Ba₉Zn₈C₄₈ in P6̄m2
functional: r²SCAN+rVV10
formation energy: -0.10 eV per atom